Calculated properties

## Cd(C2H3O2)(H2O)6+ = Cd(C2H3O2)(OH)(H2O)3 + 2 H2O + H+ (aqueous), ligand, in any protonation state: acetate
LC-ωPBE-D3(BJ)/SMD//B3LYP-D4 with no outer waters and a literature proton hydration energy results
remark: the same calculation in ωB97M-V/SMD missed its lab check; the method's mean absolute error on like measurements is 4.1 log units
pKa at 25 °C: 7.6

## trigonal Cu2Al3 in P-3m1, C at an interstitial site (C_i), with one Cu atom displaced off-site
PBEsol + defect scattering theory results
remark: not checked against measurements; less reliable, as a host atom has left its site
residual resistivity in the dilute limit (averaged over directions): 36.2 μΩ cm per at.%

## a Ga dangling bond (backed by two As and one O) near the interface of Al2O3 on Ga-terminated GaAs(001), 0.8 Å into the GaAs from interface 1, the upper cation-terminated (001) face of GaAs against Al2O3, total charge 0, reaction: among the atoms of Ga• + HF, a step that breaks As-Ga, Al-O and F-H and forms Al-F
hybrid DFT (HSE06) results
remark: one path at one site in one model; a more direct path may be much lower; an end point may not be fully relaxed; not checked against measurements
forward barrier: 0.05 eV
reverse barrier: 1.00 eV

## SiO2(101) (α-cristobalite, 4.9 single silanols/nm²), band of the rock of CH3 bonded to Si (the 3rd highest in wavenumber of 3 such; one mode per cell) at the reacting site before the step O-SiMe3* + MgCp2 → O-Mg(C5H5)* + Si(C5H5)Me3 (earlier: SiMe3(NMe2) binds at O-H and loses NMe2 as HNMe2), 1.6 nm² surface cell
r2SCAN+rVV10 results
remark: not checked against measurements; less sure, as it couples to atoms that were held
infrared intensity (per cell, field normal to the surface): 0.1 km/mol

## 4H-silicon carbide in P6_3mc, defect pair of H at an interstitial site and a vanadium-for-Si substitution, 4H polytype, charge +1, spin 1/2, on the quasi-cubic site of Si, about C1 symmetry, nucleus: Si with 4 C at 1.85 to 1.95 Å and 1 V at 2.58 Å, 2.58 Å from the atom with the most spin
hybrid DFT (HSE06) results
net spin on the atom (in its Voronoi cell): 0.008 electrons
net s spin on the atom (in its PAW sphere): 0.001 electrons
net p spin on the atom (in its PAW sphere): -0.001 electrons
net d spin on the atom (in its PAW sphere): 0.004 electrons

## HfSiO4 in I41/amd, He migration by the interstitial mechanism, path: the lowest for long-range travel along one line, charge 0
hybrid DFT (HSE06) results
remark: not checked against measurements
migration barrier: 0.05 eV
migration volume (positive if pressure raises the barrier): 0.3 Å³
slope of the migration barrier with tensile biaxial strain in the (001) plane: -10 meV/%
slope of the migration barrier with tensile strain under uniaxial stress along [100]: -5 meV/%

## Ni(dmap) adsorbed on Al-terminated Ni2Al3(10-11), dmap: 1-dimethylamino-2-propoxide
rev-vdW-DF2 results
shortest bond from adsorbate Ni to surface Al: 2.36 Å
shortest bond from adsorbate O to surface Al: 1.92 Å
longest C-C bond length within the adsorbate: 1.53 Å
C-O bond length within the adsorbate: 1.44 Å
Ni-N bond length within the adsorbate: 2.04 Å
longest C-N bond length within the adsorbate: 1.49 Å

## surface-fluorinated (-111)-oriented monoclinic HfO2 (fluorine areal density 18.3 nm⁻²), surface F atom (bonded to 3 Hf; 3.6 Å below the adsorbate-free surface's top heavy atom; one of 2 alike) beside intact adsorbed NMe3, coverage = 0.76/nm2
PBEsol ΔSCF on r2SCAN+rVV10 geometries results
remark: its lab check passed, but had no case like this; the surface is metastable, as it has a lower form; a bond of the surface opens
core-level F 1s binding energy (from the vacuum level of the adsorbate-free surface, calibrated to one measured line): 692.63 eV

## polar orthorhombic (Pca21) HfO2 with N on 3.12% of the anion sites and H on 3.12% of the anion sites, stress-free, Hf32O60N2H2 cell, uniform polarization reversal with oxygen crossing the cation planes, through Pbcm
r2SCAN+rVV10 results
remark: not checked against measurements
switching barrier: 161.8 meV per formula unit
energy of the reversed state relative to the start, with the dopants left in place: 14.4 meV per formula unit
spontaneous polarization (half the charge switched along c): 66.5 μC/cm²

## GaF3(01-12) at its fivefold site, ligand transfer F* + SiCl2(CH3)2 → Cl* + SiFCl(CH3)2, which hands Cl to a top Ga atom (originally bonded to 5 F), 2.01 nm² supercell
RPBE//r2SCAN+rVV10 results
remark: not checked against measurements; the ligand ends on another atom
reaction energy (from the most strongly bound state found to the separated products): 0.21 eV

## diamond cubic silicon in Fd-3m, Mn-Au pair (Mn_i–Au_Si), charge -1, spin 5/2, about C3v symmetry, nucleus: Si with 3 Si at 2.32 Å and 1 Au at 2.33 Å, 4.84 Å from the atom with the most spin
r2SCAN on HSE06 geometries results
remark: sensitive to the k-mesh
net spin on the atom (in its Voronoi cell): -0.011 electrons

## a-Ga-Zn-O (cation ratio Ga:Zn = 1:1), Ga atom (with a share of the trapped electrons; neighbours O at 1.87, 1.92 and 2.12 Å; nearest metal Ga at 2.59 Å; 4.32 Å from the defect) at interstitial H (charge -1; as a hydroxyl; nearest metals Zn at 2.2 Å, Zn at 2.4 Å, Ga at 2.5 Å, Ga at 3.0 Å and Ga at 3.0 Å)
LAK ΔSCF on r2SCAN geometries results
remark: not checked against measurements; a learned potential made the glass; metals trap two of the electrons; includes a lasting rearrangement of the glass; without the cell's charged background, about 0.2 eV higher per unit of positive charge
core-level Ga 2p binding-energy shift (relative to its element's mean in the defect-free film): 0.11 eV

## Si0.5Ge0.5(100)-(2×1):H surface (initially one H per dimer atom) with HCl added at a coverage of 0.8 nm⁻², recoil ejection of SiCl from the surface, outward normal recoil of the whole SiCl group, 1 Si-Si and 2 Si-Ge bonds to the surface, Si 1.93 Å below the highest atom, 1.22 nm² cell at 0 K
r2SCAN+rVV10 on r2SCAN geometries results
remark: not checked against measurements
frozen-atom removal energy (to take neutral SiCl far away with every atom frozen): 6.27 eV

## amorphous In-Zn oxide (In:Zn = 2:1), O atom (neighbours In at 2.07 Å (which has 6 O), In at 2.14 Å (5 O), In at 2.23 Å (6 O), In at 2.33 Å (6 O)), defect-free, quenched sample 6, 1 eV broadening, energy scale calibrated to ZnO's measured peak
r2SCAN with a full core hole results
remark: such values missed their lab check; a learned potential made the glass
onset of the O K-edge absorption (where the cross-section reaches 0.25 Mb): 531.64 eV
centroid of the O K-edge absorption (over 528 to 548 eV): 538.39 eV
peak energy of the O K-edge absorption (1st of 2 peaks): 533.4 eV
peak energy of the O K-edge absorption (2nd of 2 peaks): 539.0 eV

## gaseous Ti(OMe)4(NHMe2)⁺, doublet, in loosely held pieces, cation of: (dimethylamine)tetramethoxotitanium
ωB97X-D3(BJ) results
remark: DFT may falsely share the charge between the ion's pieces
Hirshfeld charge on the Ti atom: 0.67 e
Hirshfeld spin population on the Ti atom: 0.00

## initially bare amorphous Al2O3, after replacing 14.4 O per nm² by S, reaction O(surface) + 1/2 S2(g) → S(surface) + 1/2 O2(g), 1.11 nm² cell
HSE06//r2SCAN+rVV10 results
remark: not checked against measurements; a rebuilt layer, which a real surface needn't reach; one patch of a glass that a learned potential made; the slab may be too thin
mean reaction energy (from zero up to this coverage): 2.41 eV